Calculations on a homonuclear pair of neutral scandium atoms in isolation (lowest-energy state found, with respect to the isolated atoms) with scalar-relativistic PBE0 (remark: not checked against measurements) yield an interaction energy at a separation of 1.1 Å of 51.09 eV, an interaction energy at a separation of 1.2 Å of 33.60 eV, an interaction energy at a separation of 1.3 Å of 21.89 eV, an interaction energy at a separation of 1.4 Å of 14.02 eV, an interaction energy at a separation of 1.5 Å of 8.652 eV and an interaction energy at a separation of 1.6 Å of 5.068 eV.
With PBEsol ΔSCF on r2SCAN+rVV10 geometries, we obtain for a surface Ta atom (bonded to 5 N, and to 2 C of the adsorbate; 0.6 Å below the adsorbate-free surface's top heavy atom) beside intact adsorbed aniline on distorted form of the adsorbate-free c-TaN(100) surface (areal coverage of 0.65 per square nanometer) (remark: its lab check passed, but had no case like this; the thin slab distorts; the surface is metastable, as it has a lower form; the slab is probably too thin, so it may be 0.4 eV off) a ΔBE(Ta 4f7/2) vs. the substrate peak of -0.25 eV.
Calculations on O/C49-TiSi$_{2}$(021) (atomic adlayer, Si-terminated substrate, a < c < b) (A = 1.36 nm²) with rev-vdW-DF2 (remark: the surface itself rearranges; lies above a mixture of thinner and denser layers in rev-vdW-DF2) yield a Φ at 9.6 adsorbates per nm² of 5.09 eV, a Bader net charge per adsorbed species (mean) at 9.6/nm² of -1.49 e, a Φ at 11.1 adsorbates per nm² of 5.25 eV and a Bader net charge per adsorbed species (mean) at 11.1/nm² of -1.49 e.
Calculations on a C atom (bonded to H and 2 C; one of 3 alike) of intact adsorbed MgCp2 on hydroxylated (-111) face of monoclinic-phase HfO$_{2}$ bearing 2.3 terminal and 2.3 bridging OH groups per square nanometer (areal coverage of 0.76 per square nanometer) with HSE06 ΔSCF on r2SCAN+rVV10 geometries (remark: its lab check passed, but had no case like this; partly dissociated, with a bond stretched by over 18%) yield a C 1s core-level binding energy (CLBE, from the surface's pre-adsorption vacuum level, aligned to one measured peak) of 288.31 eV.